With RPBE at r2SCAN's lattice, we obtain for Al on Ga's site next to interstitial H in β-Ga2O3 (C2/m) (charge +1, at a 6-fold site of Ga, Cs symmetry, local vibrational mode: the 2nd highest of 2, a bend or wag of H across its bond to O) a harmonic vibrational wavenumber of 1026 cm⁻¹.
Calculations on amorphous indium zinc oxide (1:5 In:Zn) with one O replaced by N (O site, originally CN = 4 with r(O–Zn) = 2.08, 2.08 Å and r(O–In) = 2.20, 2.31 Å, E$_C$ − E$_F$ = 0, w.r.t. ½N$_2$ and ½O$_2$) with HSE06 (remark: a learned potential made the glass; not checked against measurements, and a related check on crystals missed; a single hole may be bound too weakly; one site in one model) yield an E$_f$ (q = 0) of 4.69 eV.
With r2SCAN+rVV10//rev-vdW-DF2, we obtain for Al(N(CH$_3$)$_2$)(CH$_3$) adsorbed on Al-terminated Al$_3$Ta(110) (remark: the same calculation in rev-vdW-DF2 missed its lab check) a formation energy taking Al(s), CH$_4$(g), NH$_3$(g) and H$_2$(g) as the reference states of 0.90 eV.
With r2SCAN+rVV10, we obtain for an m-Hf$_{0.5}$Zr$_{0.5}$O$_2$ (001) slab in vacuum (P21/c, 6 cation layers) (4 H$_2$O adsorbed on each side of the slab per 27 Å² cell, alternating Hf and Zr cation planes) (remark: not checked against measurements; some molecules are loosely bound and turn easily; sensitive to the arrangement of H; the k-mesh can miss a band edge) an ionization potential (IP) at the face with the higher vacuum level of 6.83 eV, an IP (surface with the lower vacuum level) of 5.40 eV, a depth of the conduction band minimum below the higher of the two surface vacuum levels of 2.38 eV, an electron affinity of the surface with the lower vacuum level of 0.94 eV and a computed E$_g$ (counting any surface states) of 4.5 eV.
With ωB97M-V without VV10//ωB97X-D3(BJ), we obtain for gaseous GeCl2(NCMe) (name: (acetonitrile)dichlorogermanium) (remark: not checked against measurements) an average static electronic dipole polarizability of 13.9 Å^3.
Calculations on CH$_2$CH_ad → CH$_2$C_ad + H_ad on PtSi (011) (Si-terminated, axes b < a < c) with harmonic transition-state theory on r2SCAN+rVV10//rev-vdW-DF2 (remark: the same calculation in rev-vdW-DF2 missed its lab check on barriers) yield a base-10 logarithm of the forward reaction rate constant in s⁻¹ at 200 °C of -8.1, a base-10 logarithm of the forward reaction rate constant in s⁻¹ at 300 °C of -4.3 and a base-10 logarithm of the forward reaction rate constant in s⁻¹ at 400 °C of -1.7.
With LAK on r2SCAN geometries, we obtain for a Ga atom (neighbours O at 1.80, 1.85 and 1.87 Å; nearest metal Ga at 2.90 Å; 1.66 Å from the defect) at an O vacancy (charge +1; the missing O was bonded to 3 Ga; nearest metals Ga at 1.7 Å, Ga at 1.9 Å, Ga at 2.2 Å, Ga at 3.4 Å and Ga at 3.5 Å) in amorphous In-Ga-O with In:Ga = 1:5 (remark: not checked against measurements; a learned potential made the glass; the isotropic part lacks core polarization; this form is never the stable one in HSE06) an isotropic component of the ⁶⁹Ga hyperfine coupling tensor of 934 MHz, a smallest-magnitude principal component of the ⁶⁹Ga HFC tensor of 880 MHz, a ⁶⁹Ga HFC tensor principal value of intermediate magnitude of 884 MHz and a largest-magnitude principal value of the ⁶⁹Ga hyperfine tensor of 1039 MHz.
Calculations on 3C-SiC:Ge (F-43m, [Ge] = 1.5×10²¹ cm⁻³, 3.12% of C sites) (regularly spaced neutral dopants, constrained to the pristine r2SCAN cell, no SO coupling) with LAK on r2SCAN geometries (remark: not checked against measurements) yield a CB velocity ratio (doped/undoped, corrected for zone folding, at the E$_F$ expected for 1 e⁻ per dopant) of 1.01, a Bloch character of the unfolded conduction band at the filling level for one electron per dopant atom of 90 %, a Ge character of the conduction band at the Fermi level corresponding to one electron per dopant of 2.8 % and a projected weight of the undoped conduction band on the atom to be replaced, at the level one electron per dopant would reach of 0.8 %.
With r2SCAN ΔSCF on r2SCAN+rVV10 geometries, we obtain for a C atom (in C2H8NSi; bonded to 3 H and N; one of 2 alike) of reacted SiH3(NMe2) (split into C2H8NSi (on Mo and O) and H (on Mo)) on Mo(110), with half a layer of O in threefold hollows (2×1) (coverage 0.89 per nm²) (remark: its lab check passed, but had no case like this; other products may be lower) a BE(C 1s) relative to the Fermi edge with single-line experimental calibration of 285.79 eV.
With harmonic transition-state theory on rev-vdW-DF2, we obtain for the reaction Ir(acac)* + O* → Ir(CH3C(O)CC(CH3)O)* + OH* on Ir(111) (acac: acetylacetonate) (remark: this method missed its lab check on barriers) a log10 of the forward rate constant in site⁻¹ s⁻¹ at 200 °C and unit coverages of 5.1, a log10 of the forward rate constant in site⁻¹ s⁻¹ at 300 °C and unit coverages of 6.6, a log10 of the forward rate constant in site⁻¹ s⁻¹ at 400 °C and unit coverages of 7.7 and a log10 of the reverse rate constant in s⁻¹ at 300 °C, per site at unit coverages of 7.2.
Calculations on a Ga atom (bonded to 5 O; 3.48 Å from the defect) at an O vacancy holding two H (charge 0; as two H on metals; the missing O was bonded to 1 Ga and 2 Zn; nearest metals Zn at 1.5 Å, Zn at 2.7 Å, Zn at 2.8 Å, Zn at 3.5 Å and Ga at 3.5 Å) in non-crystalline InGaZnO$_4$ with HSE06 on r2SCAN geometries (remark: such values missed their lab check; a learned potential made the glass; the structure isn't a minimum in HSE06; includes a lasting rearrangement of the glass) yield a ⁷¹Ga quadrupolar coupling constant C_Q of -13.9 MHz.
With ωB97M-V/SMD//B3LYP-D4, we obtain for the first transition state for cleavage of the Si-N bond in the silicon nitride cluster model Si(OH)$_3$-N(SiH$_3$)$_2$ by aqueous H$_2$PO$_4$⁻ (3 further explicit waters, etchant at 1 mol/L, associative path; at this point: Si-O forms) a WBI of the Si–N bond to the leaving group of 0.70, a q$_{IAO}$(central Si) of 1.84 e, an IAO partial charge of the leaving nitrogen atom of -1.34 e and a Si-O Wiberg bond order (forming bond) of 0.24.
With ωB97M-V//ωB97X-D3(BJ), we obtain for the gas-phase dissociation Ti(CH2SiMe3)Cl3 → TiCl3 + CH2SiMe3 (remark: not checked against measurements) a 0 K bond dissociation energy of 2.27 eV.
With ωB97X-D3(BJ), we obtain for gaseous CHFClBr⁺ (doublet, cation of: bromochlorofluoromethane) a Hirshfeld spin on H of 0.00, a Hirshfeld spin on F of 0.00, a Hirshfeld spin on Cl of 0.35 and a Hirshfeld spin on Br of 0.64.
With transition-state theory on ωB97M-V//r2SCAN+rVV10, we obtain for the reaction Mo(NtBu)2(NMe2)* + H2 → MoH(NtBu)(NHtBu)(NMe2)* on methylated amorphous SiO2 (a model of SiOCH), with 2.8 Si-CH3 and 1.4 OH per nm², carrying the product of O-H* + Mo(NtBu)2(NMe2)2 → O-Mo(NtBu)2(NMe2)* + HNMe2 (1.45 nm² cell, gas at 10 Pa) (remark: not checked against measurements; one patch of a glass that a learned potential made; the reference surface relaxed to a lower form; the slab may have a lower form; with estimated vibrations) a log10 of the rate constant from the adsorbed state in s⁻¹ at 250 °C of -5.5.
With LAK on r2SCAN geometries, we obtain for an In atom (bonded to 6 O; to 5 O without the defect; 3.17 Å from the defect) at interstitial H (charge -1; as H on metal; nearest metals Ga at 1.7 Å, In at 1.9 Å, In at 3.0 Å, Ga at 3.0 Å and In at 3.2 Å) in amorphous phase of In-Ga-Zn-O with 2:1:2 cation stoichiometry (remark: such values missed their lab check, which had only other elements; a learned potential made the glass; usually not the lowest form at this charge) a ¹¹⁵In nuclear quadrupole coupling constant (C_Q) of -240 MHz.
Calculations on the reaction AlH(N(CH3)2)2* → Al(N(CH3)2)2* + H* on Al/Co-terminated CoAl(110) with rev-vdW-DF2 (remark: this method puts whole depositions too far uphill) yield a ΔE$_{rxn}$ (species adsorbed separately) of 0.04 eV.
With scalar-relativistic r2SCAN, we obtain for an isolated neutral Cd–Cd atom pair (lowest state found, E(AB) − E(A) − E(B)) (remark: not checked against measurements) an interaction energy at a separation of 2.4 Å of 0.798 eV, an interaction energy at a separation of 2.6 Å of 0.287 eV, an interaction energy at a separation of 2.8 Å of 0.056 eV and an interaction energy at a separation of 3 Å of -0.041 eV.
Calculations on SiIOC(CH$_3$)(CHC(CH$_3$)(O)) on the Ni/Si termination of NiSi(111) with RPBE//rev-vdW-DF2 (remark: the same calculation in rev-vdW-DF2 missed its lab check) yield an E$_{form}$ relative to CH$_4$, H$_2$O, SiH$_4$, HI and H$_2$ gases of 4.69 eV.
Calculations on antimony at the silicon position in β-trisilicon tetranitride (spin state with total moment 0 μB for defect charge +1 and 1 μB for defect charge 0) with HSE06 (remark: one charge is never the lowest (negative U); such values missed their lab check) yield a PL FWHM (0 K, electron capture, initial charge +1) of 0.53 eV and an emission FWHM at 0 K for hole capture in charge state 0 of 0.60 eV.
Calculations on phosphorus in an interstitial position in hawleyite (cadmium monosulfide) with r2SCAN with HSE06 band edges (remark: a lower state may be missing; a charge may not be stable; such peaks were too low in GaN) yield a PL band maximum ħω_max for radiative capture of a CBM electron in charge state +2 of 0.49 eV.
Calculations on the conversion of *cyclo[C(CH$_2$CH$_3$)(O)CHCHCHCH] to *EtCp and *O on the (0001) facet of Ru with RPBE//rev-vdW-DF2 (remark: not checked against measurements) yield a ΔE$_{rxn}$ (species adsorbed separately) of -1.22 eV.
Calculations on Ba on Y's site in cubic Y2O3 (Ia-3) (on the 8a site with 6 O neighbours at a mean 2.28 Å) with r2SCAN with HSE06 band edges + a polaron self-interaction correction (remark: such peaks were too low in GaN; this method missed its lab check on levels) yield a PL band maximum ħω_max for radiative capture of a CBM electron in charge state 0 of 3.38 eV.
With HSE06//r2SCAN+rVV10, we obtain for the removal of one surface atom as AlBr3(g) on initially bare AlN(10-10), after replacing 1.1 N per nm² by 3 Br each (0.93 nm² cell) (remark: not checked against measurements; an upper bound) a lowest removal energy found among the sites, with any ligands supplied by the surface of 6.36 eV.
Calculations on F migration by the interstitial mechanism in TiSi2 (Fddd) (with a the shortest axis and c the longest, in the fastest direction, along [100], under 1 bar each of HF and H2, as if the solution stayed dilute and no compound formed) with r2SCAN+rVV10 + harmonic transition-state theory on rescaled r2SCAN geometries and vibrations (remark: not checked against measurements) yield a base-10 logarithm of the permeability in atoms per meter per second at 100 °C of -21.3, a base-10 logarithm of the permeability in atoms per meter per second at 400 °C of -4.0 and a base-10 logarithm of the permeability in atoms per meter per second at 800 °C of 4.1.
With HSE06 on r2SCAN geometries, we obtain for an O atom (bonded to 3 In and 1 Zn; 3.63 Å from the defect) at an O vacancy (charge 0; the missing O was bonded to 4 In; nearest metals In at 1.7 Å, In at 2.2 Å, In at 2.3 Å, In at 2.6 Å and Zn at 3.1 Å) in amorphous In-Zn-O with In:Zn = 1:1 (remark: such values missed their lab check; a learned potential made the glass; includes a lasting rearrangement of the glass) an oxygen-17 quadrupolar coupling C_Q of 2.49 MHz.
With rev-vdW-DF2//r2SCAN+rVV10, we obtain for the reaction Sn(CH3)4* → Sn vacancy + Sn(CH3)4(g) at a top Sn atom (originally bonded to 6 F) on SnF4(001) (1.65 nm² cell) (remark: not checked against measurements; a state is an ion pair, not a neutral adsorbed molecule; a state may be metastable) a desorption energy of the etching product of 2.03 eV.
With ωB97X-D3(BJ), we obtain for gaseous ZnEt(NCO)⁺ (doublet, cation of: ethyl(isocyanato)zinc) a Hirshfeld partial charge on zinc of 0.80 e, a net Hirshfeld charge on the Et ligand of 0.43 e, a Hirshfeld charge on the isocyanato ligand of -0.23 e, a Hirshfeld spin on Zn of 0.20, a spin population (Hirshfeld) of the ethyl fragment of 0.74 and a Hirshfeld spin population on the isocyanato ligand of 0.06.
Calculations on the etch step (*Si)GeCl3 + Cl(g) → *Si• + GeCl4(g) (Cl• breaking the last Ge-Si back bond, from the Ge side) on Si(111) with one H on each top Si atom (periodic surface cell, 1.15 nm² in area) with r2SCAN+rVV10 (remark: without the halogen atom's spin-orbit coupling) yield a zero-point energy change upon adsorption prior to reaction of 0.01 eV and a ZPVE correction to ΔE$_{rxn}$ (separated products relative to separated reactants) of 0.02 eV.
Calculations on gaseous BCl2I⁺ (doublet, cation of: dichloroiodoborane) with ωB97X-D3(BJ) yield a ZPVE of 0.178 eV.
With scalar-relativistic Hartree-Fock, we obtain for an isolated neutral F–Cd atom pair (lowest state found, E(AB) − E(A) − E(B)) (remark: not checked against measurements) an interaction energy at a separation of 1.1 Å of 43.75 eV, an interaction energy at a separation of 1.2 Å of 26.58 eV, an interaction energy at a separation of 1.3 Å of 15.39 eV, an interaction energy at a separation of 1.4 Å of 8.257 eV, an interaction energy at a separation of 1.5 Å of 3.824 eV and an interaction energy at a separation of 1.6 Å of 1.159 eV.
With ωB97M-V//ωB97X-D3(BJ), we obtain for gaseous CoH(CO)4 (name: tetracarbonylhydridocobalt) (remark: not checked against measurements; spin-contaminated) a vertical photodetachment energy of the anion in its rearranged form of 2.40 eV.